* hexagonal gallium nitride (No. 186), Mg_i at a pure-edge threading dislocation with b = 1/3⟨11-20⟩, Burgers vector 1/3⟨11-20⟩, line along [0001], glide plane (1-100), core structure: 5/7 ring, one defect per 10.4 Å of line: dielectric-dependent r2SCAN hybrid on r2SCAN geometries (remark: the same calculation in r2SCAN missed its lab check in Si; the core shifts or is rebuilt, so it depends on the defects' spacing) binding energy to the dislocation, positive if they attract, Fermi level 51% of the way up the gap, charge 0 at the core and +2 in the bulk 4.47 eV